## La2Sb(100) surface (I4/mmm), t_film = 4.7 Å
revPBE results
remark: doubtful: it includes the strain energy of another functional's geometry
surface energy: 0.81 J/m2

## GaAlNAs(11-20) surface (P3m1), t_film = 3.6 Å
PET-MAD-S 1.6 (machine-learned potential) results
surface energy: 0.14 J/m2

## Fe3CoNi2(010) surface (C2/m), t_film = 3.6 Å
r2SCAN results
work function: 4.58 eV

## In6As5Sb (P3m1)
PBEsol results
elastic constant C33: 103.3 GPa
elastic constant C44: 20.24 GPa
Poisson's ratio (Hill average): 0.303
Vickers hardness (empirical estimate): 3.592 GPa

## SnBiSbTe4, freestanding sheet
SCAN results
remark: doubtful
ionization potential: 4.63 eV

## Ga5As4Sb (Cm), neutral As-site vacancy (site 4 of 4), vs. pure elements, 30 atoms/cell
rSCAN results
remark: doubtful: it includes the strain energy of another functional's geometry
formation energy: 3.33 eV

## PdNiSi2(110) surface (Pmm2), t_film = 9.1 Å
PBEsol results
surface energy: 1.01 J/m2

## MgZn4O5 (Cm)
SevenNet-l3i5 (machine-learned potential) results
volume: 12.4 Å³/atom

## PdNi4(001) surface (C2/m), t_film = 10.6 Å
LDA results
work function: 4.44 eV

## NbSnS2 (P63/mmc), N substituting for S, 1 in 16
r2SCAN results
substitution energy: 1.41 eV

## NbMoS2Se2 (P-6m2), Sb on the Nb site, 1 out of 4
PBE+D3(BJ) results
remark: doubtful
density of states within about 0.4 eV of the Fermi level: 0.271 states/eV per atom

## Li2HfO3(100) surface (C2/m), t_film = 4.7 Å
LDA results
ionization potential: 6.13 eV

## scheelite ZrGeO4(001) surface, t_film = 8.0 Å
rigid-ion Morse (force field) results
surface energy: 1.45 J/m2

## CaN2 (I4/mmm), O on the N site, 1 out of 16
MS2 results
remark: doubtful: it includes the strain energy of another functional's geometry
substitution energy: -1.87 eV

## CuO(101) surface (P42/mmc), t_film = 10.3 Å
PBE results
surface energy: 0.59 J/m2

## Nb2W2S5Se3 (P3m1), I on the Se site (site 2 of 3), 1 out of 9
r2SCAN results
remark: doubtful
density of states within about 0.4 eV of the Fermi level: 0.325 states/eV per atom

## CdMgHg2STe3 (Pm)
PBE results
transverse speed of sound in a polycrystal: 1.486 km/s
elastic Debye temperature: 154.4 K

## BaSeS(010) surface (Cc), t_film = 9.9 Å
PBE0@PBE results
electron affinity: 2.44 eV

## InBiPBr, freestanding sheet, +2% in-plane biaxial strain
HSE06 results
computed widest gap near the Fermi level: 0.551 eV
computed gap between filled and empty levels: 0.247 eV

## LaLuO3(100) surface (P21/m), t_film = 11.9 Å
TPSS results
remark: doubtful: it includes the strain energy of another functional's geometry
surface energy: 0.68 J/m2

## wurtzite GaN (P63mc), (10-10) surface, 8.3 Å film
PBEsol results
ionization potential: 5.75 eV
experiment: GaN (P63mc): ionisation energy 7.5 eV (p-type; sum of electron affinity and band gap)

## CdHgZnTe3 (P3m1)
Stillinger-Weber (force field) results
remark: without LO-TO splitting
highest zone-center phonon: 263 cm-1

## Cr3Fe4 (C2/m)
PBEsol results
formation energy: 0.07 eV/atom

## MoN(10-10) surface (P63/mmc), t_film = 7.4 Å
r²SCAN+D3(BJ)-ATM results
work function: 4.77 eV
experiment: MoN (phase not stated): work function 5.33 eV (capacitor top electrode material)

## InGa2As3 (Imm2), (010) surface, 18.7 Å film
SCAN results
electron affinity: 4.28 eV

## Al3BP4 (P-43m)
WC results
remark: doubtful: it includes the strain energy of another functional's geometry
energy of mixing from BP and AlP in the F-43m structure: 159.3 meV/atom

## CsInF3 (Fm-3m)
PBEsol+D3(BJ) results
formation energy: -2.66 eV/atom

## Ti2FeCo (P4/mmm)
PET-OMat-S (machine-learned potential) results
energy of mixing from TiFe and TiCo in the Pm-3m structure: 4.846 meV/atom

## Zr4CrN5 (Immm), neutral Zr vacancy (site 2 of 2), 30-atom cell, from the pure elements
MACE-MPA-0 (machine-learned potential) results
formation energy: 3.24 eV

## Sr2ZrSnO6 (P4/mbm)
SCAN results
electron effective mass: 0.38 m_e

## Ti3CN2 (P-3m1), (10-10) surface, 10.5 Å film
PBE results
surface energy: 2.94 J/m2

## ferroelectric orthorhombic HfO2(100) surface, t_film = 5.2 Å
PBE results
computed band gap: 4.17 eV
experiment: HfO2 (phase not stated): band gap 5.6 eV (approximate, gate dielectric)